DFT-r2SCAN run on orthorhombic O12 Sc2 W3 [Pbcn], no spin finished: mass density = 4.43 g/cm³, cohesive energy of the solid = 6.68 eV per atom; vs experimental value: O12 Sc2 W3 (Pbcn): density = 4.49 g/cm³
DFT-r2SCAN run on monoclinic Li₂Mn₂C₁₂O₁₂·2H₂O [P2₁/c] finished: mass density = 2.20 g/cm³, formation energy ΔEcp relative to the most competing phases = 154 meV per atom, cohesive energy of the solid = 5.50 eV per atom
r2SCAN+rVV10 run on orthorhombic Ag1 Rb2 S4 V1 [Fddd] finished: mass density = 3.46 g/cm³, formation energy ΔEcp relative to the most competing phases = -29 meV per atom, cohesive energy of the solid = 3.88 eV per atom
DFT-r2SCAN run on BaPdIn2Ge [I4mm] finished: mass density = 7.25 g/cm³, formation energy ΔEcp relative to the most competing phases = -20 meV per atom, cohesive energy of the solid = 3.62 eV per atom, electronic DOS g(EF) = 0.39 per eV per atom
r2SCAN+rVV10 run on TiSnSe3 [Pnma] finished: mass density = 5.45 g/cm³, formation energy ΔEcp relative to the most competing phases = 15 meV per atom, cohesive energy of the solid = 4.26 eV per atom
r2SCAN+rVV10 run on Hg7Cd24PtTe32 [Cmm2] finished: mass density = 6.33 g/cm³, formation energy ΔEcp relative to the most competing phases = 38 meV per atom, cohesive energy of the solid = 2.33 eV per atom, electronic DOS g(EF) = 0.00 per eV per atom
DFT-r2SCAN run on Lu8Y7GaO24 [P-3m1] finished: mass density = 7.19 g/cm³, formation energy ΔEcp relative to the most competing phases = 129 meV per atom, cohesive energy of the solid = 6.99 eV per atom
DFT-r2SCAN run on BaSr7Ta32O88 [P312] finished: mass density = 7.84 g/cm³, formation energy ΔEcp relative to the most competing phases = 1 meV per atom, cohesive energy of the solid = 7.27 eV per atom
DFT-r2SCAN run on orthorhombic Fe5 Ir1 [Cmmm] finished: mass density = 10.55 g/cm³, formation energy ΔEcp relative to the most competing phases = 2 meV per atom, cohesive energy of the solid = 5.19 eV per atom, electronic DOS g(EF) = 0.47 per eV per atom
r2SCAN+rVV10 run on monoclinic Ac2 O6 Os1 [P2₁/c] finished: mass density = 8.77 g/cm³, formation energy ΔEcp relative to the most competing phases = 21 meV per atom, cohesive energy of the solid = 6.38 eV per atom
r2SCAN+rVV10 run on rhombohedral Bi1 Sb1 Se2 Te1 [R3m] finished: mass density = 6.83 g/cm³, formation energy ΔEcp relative to the most competing phases = -3 meV per atom, cohesive energy of the solid = 2.97 eV per atom
DFT-r2SCAN run on monoclinic Dy2 Mg1 O6 Ti1 [P2₁/c] finished: mass density = 7.29 g/cm³, formation energy ΔEcp relative to the most competing phases = -6 meV per atom
DFT-PBEsol run on rhombohedral O6 Sr3 Te1 [R3̄] finished: mass density = 5.44 g/cm³
r2SCAN+rVV10 run on PtHg7As16 [P-1] finished: mass density = 8.46 g/cm³, formation energy ΔEcp relative to the most competing phases = 139 meV per atom, cohesive energy of the solid = 2.45 eV per atom, electronic DOS g(EF) = 0.20 per eV per atom
DFT-r2SCAN run on orthorhombic Cu1 Si1 Zr1 [Pnma] finished: mass density = 6.56 g/cm³, formation energy ΔEcp relative to the most competing phases = -34 meV per atom, cohesive energy of the solid = 5.46 eV per atom, electronic DOS g(EF) = 0.41 per eV per atom
DFT-r2SCAN run on orthorhombic C1 N1 Zr4 [Imma] finished: mass density = 6.43 g/cm³, formation energy ΔEcp relative to the most competing phases = 42 meV per atom, cohesive energy of the solid = 6.89 eV per atom, electronic DOS g(EF) = 0.41 per eV per atom
r2SCAN+rVV10 run on Mg5Te4Se [I-4] finished: mass density = 3.72 g/cm³, formation energy ΔEcp relative to the most competing phases = 12 meV per atom, cohesive energy of the solid = 3.29 eV per atom
r2SCAN+rVV10 run on cubic Co1 Mn1 [Pm3̄m] finished: mass density = 8.33 g/cm³, formation energy ΔEcp relative to the most competing phases = 63 meV per atom, cohesive energy of the solid = 4.36 eV per atom, electronic DOS g(EF) = 0.73 per eV per atom
r2SCAN+rVV10 run on CsLaCdSe3 [Cmcm] finished: mass density = 5.15 g/cm³, formation energy ΔEcp relative to the most competing phases = -7 meV per atom, cohesive energy of the solid = 4.06 eV per atom
DFT-r2SCAN run on orthorhombic Ba2 Ge1 Se1 [Cmcm] finished: mass density = 4.96 g/cm³, formation energy ΔEcp relative to the most competing phases = 36 meV per atom, cohesive energy of the solid = 4.14 eV per atom, electronic DOS g(EF) = 0.21 per eV per atom
DFT-r2SCAN run on cubic ordered ZnTe₀.₁₂₅Se₀.₈₇₅ [F4̄3m] finished: mass density = 5.33 g/cm³, formation energy ΔEcp relative to the most competing phases = 13 meV per atom, cohesive energy of the solid = 2.79 eV per atom
DFT-r2SCAN run on Al9As8N [P1] finished: mass density = 3.76 g/cm³, formation energy ΔEcp relative to the most competing phases = 107 meV per atom, cohesive energy of the solid = 3.97 eV per atom
DFT-r2SCAN run on cubic N2 Si1 [Pa3̄] finished: mass density = 4.26 g/cm³, formation energy ΔEcp relative to the most competing phases = 375 meV per atom, cohesive energy of the solid = 5.37 eV per atom
r2SCAN+U+rVV10 run on NiTeO4 [P21/c] finished: mass density = 6.35 g/cm³, formation energy ΔEcp relative to the most competing phases = -54 meV per atom
DFT-r2SCAN run on orthorhombic Ni3 Rh2 [Immm] finished: mass density = 10.49 g/cm³, formation energy ΔEcp relative to the most competing phases = 18 meV per atom, cohesive energy of the solid = 4.95 eV per atom, electronic DOS g(EF) = 0.95 per eV per atom
DFT-r2SCAN run on orthorhombic Ba4 In6 O13 [Iba2] finished: mass density = 6.61 g/cm³, formation energy ΔEcp relative to the most competing phases = 32 meV per atom, cohesive energy of the solid = 4.78 eV per atom
DFT-r2SCAN run on orthorhombic As6 Sn2 Sr5 [Pbam] finished: mass density = 4.92 g/cm³, formation energy ΔEcp relative to the most competing phases = -12 meV per atom, cohesive energy of the solid = 3.59 eV per atom
DFT-r2SCAN run on KLaSi(CN2)4 [P21212] finished: mass density = 2.44 g/cm³, formation energy ΔEcp relative to the most competing phases = 27 meV per atom, cohesive energy of the solid = 5.83 eV per atom
DFT-r2SCAN run on rhombohedral In1 Nb6 Ta1 [R3̄m] finished: mass density = 9.64 g/cm³, formation energy ΔEcp relative to the most competing phases = 62 meV per atom, cohesive energy of the solid = 6.12 eV per atom, electronic DOS g(EF) = 1.07 per eV per atom
r2SCAN+rVV10 run on Sr2CeTaO6 [C2/m] finished: mass density = 6.64 g/cm³, formation energy ΔEcp relative to the most competing phases = 15 meV per atom, cohesive energy of the solid = 6.78 eV per atom
r2SCAN+rVV10 run on tetragonal ordered MgTe₀.₈S₀.₂ [I4̄] finished: mass density = 3.57 g/cm³, formation energy ΔEcp relative to the most competing phases = 28 meV per atom, cohesive energy of the solid = 3.35 eV per atom
DFT-r2SCAN run on monoclinic Se8 Zr5 [C2/m] finished: mass density = 5.70 g/cm³, formation energy ΔEcp relative to the most competing phases = 9 meV per atom, cohesive energy of the solid = 5.32 eV per atom, electronic DOS g(EF) = 0.38 per eV per atom